DFT results

| compound | symmetry | case | functional | result |
|---|---|---|---|---|
| CuNb4Sn | #97 | - | HISS | K_0 189 GPa |
| Ga2AsBi | R3m | on the lattice of Ga2AsSb | PBEsol | mean density of states in a window of roughly ±0.2 eV centred on E_F 0.099 states/eV per atom |
| As2TiVZr2 | #71 | - | PET-MAD-S 1.6 (machine-learned potential) | cell volume per atom 17.3 A^3/atom |
| ZrS2 | P63mc | - | HSE06+D3(BJ) | calculated direct gap E_g,dir 2.246 eV |